Simulation summary

crystal; system; theory; length of the first reactant's copper–oxygen bond undergoing reaction [Å]; MBO(Cu–O) for the reacting bond in the first reactant; first reactant's Hirshfeld charge on copper [e]; reacting H-Si bond distance in reactant 2 [Å]; Mayer bond order (MBO) of the reactive H–Si bond in the second reactant
gas-phase silylation Cu(dmap)2 + SiH2Cl2 → Cu(SiHCl2)(dmap) + Hdmap; Hdmap: 1-dimethylamino-2-propanol, dmap: 1-dimethylamino-2-propoxide; ωB97X-D3(BJ); 1.88; 1.17; 0.57; 1.47; 0.94